Computed values

Q: What does DFT-PBE give for Y₄O₄BrCl₃ in No. 107 (remark: doubtful: the cell and its end members may not have kept one structure)?
A: The E_mix (ref. YOCl and YOBr, both P4/nmm) is 2.917 meV atom⁻¹.